At the DFT (r2SCAN) level, Sn4Ge2HfSiO16 in Fmmm, #69 shows an average distance between Hf and its 6 nearest neighbours of 2.099 Å.

At the DFT (PBEsol) level, Hf2TiSiO8 in Imm2, #44 shows an average distance between Hf and its 6 nearest neighbours of 2.065 Å.

According to PBE+D3(BJ), HfZrCl8 in P2, #3 has an average distance between Hf and its 6 nearest neighbours of 2.477 Å and an average distance between Zr and its 6 nearest neighbours of 2.502 Å.

At the DFT (r2SCAN) level, Hf2Zr4CN5 in C2/m, #12 shows an average distance between Hf and its 6 nearest neighbours of 2.280 Å and an average distance between Zr and its 6 nearest neighbours of 2.298 Å.

At the rev-vdW-DF2 level, Hf2Mo2SeTe7 in Pm, #6 shows an average distance between Hf and its 6 nearest neighbours of 2.818 Å.

At the r²SCAN+D3(BJ) level, Hf2ZrSe4Te2 in C2/m shows an average distance between Hf and its 6 nearest neighbours of 2.769 Å.

At the r²SCAN+D3(BJ) level, Hf2ZrS2Se2Te2 in C2, #5 shows an average distance between Hf and its 6 nearest neighbours of 2.698 Å and an average distance between Zr and its 6 nearest neighbours of 2.719 Å.

According to DFT (r2SCAN), Hf2ZrCN2 in Pm, #6 has an average distance between Hf and its 6 nearest neighbours of 2.288 Å and an average distance between Zr and its 6 nearest neighbours of 2.296 Å.

According to DFT (PBEsol), HfGeZrTiO8 in P2, #3 has an average distance between Hf and its 6 nearest neighbours of 2.053 Å and an average distance between Ge and its 6 nearest neighbours of 1.920 Å.

At the DFT (PBE) level, SnHf2SiO8 in P-1, #2 shows an average distance between Hf and its 6 nearest neighbours of 2.091 Å.